DFT results

compound  space group  system  functional  remark  result
LiSnNO  Pmmn  on the lattice of LiTiNO  DFT-r2SCAN  doubtful  hole eff. mass (directional harmonic avg.) 1.040 m₀
Zr4O4TeS3  I4mm, #107  -  r²SCAN+D3(BJ)  -  hole eff. mass (directional harmonic avg.) 0.553 m₀; median energy of optical transitions 5.151 eV
Mg3Cd2Zn3O8  Cm, #8  pressurized to 12 GPa  DFT (LDA)  -  hole eff. mass (directional harmonic avg.) 0.766 m₀
W3Se2Te4  P3m1, #156  uniaxial strain ε = +0.8% along [1-100]  rev-vdW-DF2  -  hole eff. mass (directional harmonic avg.) 0.660 m₀; elastic strain energy 0.659 meV atom⁻¹; stress along the uniaxial loading direction (positive for tension) 1.109 GPa
Na5NpO6  C2/m  +0.75% biaxial strain in the (100) plane  DFT-r2SCAN  doubtful  hole eff. mass (directional harmonic avg.) 3.250 m₀
C6H14Se5  C2, #5  pressurized to 3 GPa  rVV10  doubtful  hole eff. mass (directional harmonic avg.) 0.932 m₀
Ag4Cd2SnGeS8  Pm  at 1.5 GPa  SCAN  -  hole eff. mass (directional harmonic avg.) 0.433 m₀
AuTaBr6  R-3, #148  pressurized to 2 GPa  DFT-r2SCAN  doubtful  hole eff. mass (directional harmonic avg.) 0.608 m₀
Ga5N3As2  C2, #5  -  DFT-PBEsol  doubtful  hole eff. mass (directional harmonic avg.) 0.149 m₀
Ca3GeO5  I4/mcm  -  mBJ  -  hole eff. mass (directional harmonic avg.) 2.012 m₀
Pb2AuO2I  R-3m, #166  -  LAK  -  hole eff. mass (directional harmonic avg.) 1.026 m₀
KCdCO3H  P-6m2  -  DFT-r2SCAN  doubtful  hole eff. mass (directional harmonic avg.) 4.050 m₀